First-principles data

Within r2SCAN+rVV10, K3Ba2NpS6 [C2/m] is found to have a first-neighbor distance r(Np–S) of 2.63 Å, a first-neighbor distance r(Ba–S) of 3.12 Å and a first-neighbor distance r(K–S) of 3.13 Å.
orthorhombic francium copper vanadium sulfide (Fr2CuVS4) [Fddd] was studied in r2SCAN+rVV10, where its average Bader volume per Fr atom equals 41.7 Å³, its average Bader volume per Cu atom equals 13.4 Å³, its average Bader volume per V atom equals 9.6 Å³ and its average Bader volume per S atom equals 32.3 Å³.
trigonal thallium silver zirconium chloride (TlAgZrCl6) [P-31c] was studied in r2SCAN+rVV10 shifted to the HSE06 gap, where its ordinary refractive index at 589 nm equals 1.97 and its n_c(589 nm) equals 1.95.
Within DFT-r2SCAN, TiGe [Pnma] is found to have a lightness in the CIE L*a*b* color space of 75, a color coordinate a* of 1, a b* value of 7 and a C* of 7.